Calculated properties

tetragonal SrCaTi2O6 (space group I-42m), neutral vacancy on the Ti sublattice (V_Ti), 40-site supercell
functional: SCAN
computed widest gap in the density of states around E_F: 1.968 eV
computed energy separation between the highest filled and lowest empty states: 0.000 eV

Sn2Sb2Te5 (space group P-3m1), Bi substituting for Sb, 1 in 8
functional: DFT-LDA
computed widest gap in the density of states around E_F: 0.306 eV
computed energy separation between the highest filled and lowest empty states: 0.306 eV

La2Y2Sc2O9 (space group Cm)
functional: LDA+U
computed widest gap in the density of states around E_F: 3.678 eV
computed energy separation between the highest filled and lowest empty states: 3.678 eV

orthorhombic Pb4SSe3 (space group Pmm2), neutral native S interstitial (S_i), 32-site supercell
functional: DD-r²SCANH
computed widest gap in the density of states around E_F: 0.667 eV
computed energy separation between the highest filled and lowest empty states: 0.667 eV

rhombohedral Si7C4Ge3 (space group R3), neutral vacancy on the Si sublattice (V_Si) (next to 1 C), 42-site supercell
functional: RS-DDH
computed widest gap in the density of states around E_F: 0.499 eV
computed energy separation between the highest filled and lowest empty states: 0.499 eV

monoclinic LiGaSi2O6 (space group C2/c), Ge incorporated on the Si sublattice (Ge_Si), substituted fraction x = 1/8
functional: HSEsol
computed widest gap in the density of states around E_F: 6.146 eV
computed energy separation between the highest filled and lowest empty states: 6.146 eV

monoclinic Mg3Cd2Zn2O7 (space group Cm), neutral Cd-on-Zn antisite defect (Cd_Zn) (site 2 of 2), 42-site supercell
functional: r²SCAN+D3(BJ)
computed widest gap in the density of states around E_F: 1.216 eV
computed energy separation between the highest filled and lowest empty states: 1.216 eV

LiMnO2 (space group Fddd), Ag substituting for Li, 1 in 8
functional: r²SCAN
computed widest gap in the density of states around E_F: 0.740 eV
computed energy separation between the highest filled and lowest empty states: 0.740 eV

rhombohedral Cs2InBiI6 (space group R-3)
functional: RS-DDH
computed widest gap in the density of states around E_F: 1.760 eV
computed energy separation between the highest filled and lowest empty states: 1.760 eV

monoclinic MgAl4O7 (space group C2/c), neutral native Al interstitial (Al_i), 48-site supercell
functional: revPBE0
computed widest gap in the density of states around E_F: 2.325 eV
computed energy separation between the highest filled and lowest empty states: 2.302 eV
total spin magnetic moment of the cell: 1 μ_B
largest on-site spin moment: 0.091 μ_B

monoclinic K2Cr2O7 (space group C2/c), neutral vacancy on the Cr sublattice (V_Cr), 44-site supercell
functional: GGA-PBEsol
remark: doubtful: the cell isn't fully relaxed
computed widest gap in the density of states around E_F: 0.796 eV
computed energy separation between the highest filled and lowest empty states: 0.796 eV

Mg2Zn4S5Se (space group Cm), neutral S vacancy (site 3 of 5), 36-atom cell
functional: HSE
computed widest gap in the density of states around E_F: 3.065 eV
computed energy separation between the highest filled and lowest empty states: 3.065 eV